Crystal	System	Method	Remark	Segregation energy from the film's middle (negative if favorable) [eV per La]
a free-standing (-111) film of 6 cation layers cut from monoclinic (P21/c) HfO2	bare, doped with 2 La for Hf and 1 O vacancy per 44 Å² cell, dopants in the outermost cation layer	LDA on r²SCAN+rVV10 geometries	the same calculation in r2SCAN+rVV10 missed its lab check	-1.558
a free-standing (-111) film of 6 cation layers cut from monoclinic (P21/c) Hf0.5Zr0.5O2	Hf and Zr in alternate planes, bare, doped with 1 La for Hf and 1 interstitial H per 44 Å² cell, dopants in the outermost cation layer	r²SCAN+rVV10	this method missed its lab check	-2.646
free-standing (1̄11) slab of monoclinic (P21/c) ZrO₂ with 6 cation layers	Zr-site La doping in the second metal layer, 2 La and 1 vacant O site per 44 Å² of film, uncapped	r²SCAN+rVV10	this method missed its lab check	-0.267